{"formula": "SnPtSSe3", "sg": "Pm", "xc": "r²SCAN+D3(BJ)", "formation energy [eV per atom]": -0.5}
{"formula": "Sr2HfTiO6", "sg": "C2/m, no. 12", "xc": "MACE-MPA-0 (machine-learned potential)", "formation energy [eV per atom]": -3.4}